Calculated properties

crystal; space group; theory; volume [Å^3/atom]
francium lithium zinc selenide (FrLiZnSe2); I-4m2; DFT-PBEsol; 25.6